According to DFT-PBEsol, HfNbC2 in P4/mmm has a c13 of 119.0 GPa, a c33 of 632.3 GPa, a c44 of 181.1 GPa, a Poisson's ratio (Voigt–Reuss–Hill average) of 0.210, a longitudinal sound speed in the polycrystalline material of 7.294 km/s and a transverse acoustic velocity vT in polycrystalline form of 4.420 km/s. According to DFT-PBEsol, WP (tungsten monophosphide) in P6̄m2 has a c13 of 186.9 GPa, a c33 of 549.9 GPa, a c44 of 191.3 GPa, a Poisson's ratio (Voigt–Reuss–Hill average) of 0.254, a longitudinal sound speed in the polycrystalline material of 6.084 km/s and a transverse acoustic velocity vT in polycrystalline form of 3.495 km/s. At the PBE+D3(BJ) level, SnSeTe in P3m1 (cell parameters taken from ZrSeTe) shows a c13 of 24.52 GPa, a c33 of 56.14 GPa, a c44 of 14.26 GPa and a Poisson's ratio (Voigt–Reuss–Hill average) of 0.341. At the PBE+D3 level, Al4Se3S in P3m1 shows a c13 of 10.26 GPa, a c33 of 34.55 GPa and a c44 of 8.01 GPa. At the DFT-PBEsol level, ZnSiN₂ (zinc silicon nitride) in P3m1 shows a c13 of 91.33 GPa, a c33 of 401.7 GPa and a c44 of 73.35 GPa. According to PBE+U, La₂PbZrO₆ (lanthanum lead zirconium oxide) in R3̄ has a c13 of 37.99 GPa, a c33 of 116.5 GPa, a c44 of 37.02 GPa, a Poisson's ratio (Voigt–Reuss–Hill average) of 0.288, a longitudinal sound speed in the polycrystalline material of 4.671 km/s and a transverse acoustic velocity vT in polycrystalline form of 2.548 km/s. At the DFT-PBE level, Cd₃SSeTe in P3m1 (remark: doubtful) shows a c13 of 29.20 GPa, a c33 of 68.21 GPa and a c44 of 11.80 GPa. At the PBE+D3(BJ) level, ordered In₀.₅Ga₀.₅Se in R3m shows a c13 of 12.71 GPa, a c33 of 35.70 GPa and a c44 of 10.49 GPa.